Calculated properties

| Compound | Space group | Method | Remark | Net moment [μB per atom] |
|---|---|---|---|---|
| CuTaF6 | P312 | r2SCAN meta-GGA | - | 0.0 |
| Mg2O4Pt | Imma, No. 74 | r2SCAN meta-GGA | - | 0.0 |
| LuGe2 | Cmcm | r2SCAN meta-GGA | - | 0.0 |
| CoInO3 | P21/m, No. 11 | r²SCAN+U | - | 0.0 |
| AlF6In | R-3, No. 148 | r²SCAN+rVV10 | - | 0.0 |
| O4Rb2Zn3 | Ibam, No. 72 | r²SCAN+rVV10 | - | 0.0 |
| dihafnium selenide | P63/mmc, No. 194 | r²SCAN+rVV10 | - | 0.0 |
| cadmium(II) iodate | C2/c, No. 15 | r²SCAN+rVV10 | - | 0.0 |
| ZnIn2Se4 | I-4 | r²SCAN+rVV10 | - | 0.0 |
| GeLaNi | Pnma, No. 62 | r2SCAN meta-GGA | - | 0.0 |
| Pb2LaF7 | P1 | r2SCAN meta-GGA | - | 0.0 |
| HfO4Rb2Zn | I-4, No. 82 | r2SCAN meta-GGA | - | 0.0 |
| Br7Pb3 | C2/m, No. 12 | r²SCAN+rVV10 | - | 0.0 |
| AcAuSb | P63/mmc, No. 194 | r2SCAN meta-GGA | - | 0.0 |
| Na2O6SiTe | P-1, No. 2 | r2SCAN meta-GGA | - | 0.0 |
| Ag3BaMg2 | I4/mmm, No. 139 | r2SCAN meta-GGA | - | 0.0 |
| BaBe3O4 | R3 | r2SCAN meta-GGA | - | 0.0 |
| Nb4STaTe3 | Cm, No. 8 | r²SCAN+rVV10 | - | 0.0 |
| Ge2S3Tl2 | R-3m, No. 166 | r²SCAN+rVV10 | - | 0.0 |
| Cl6ErLu | Amm2, No. 38 | r²SCAN+rVV10 | 4f moments left out | 0.0 |
| BiLuO4 | P2/m, No. 10 | r²SCAN+rVV10 | - | 0.0 |
| lithium platinate | C2/m, No. 12 | r2SCAN meta-GGA | - | 0.0 |
| Bi2NiPt | Pmma, No. 51 | r2SCAN meta-GGA | - | 0.0 |
| AsO5Ta | P212121, No. 19 | r2SCAN meta-GGA | - | 0.0 |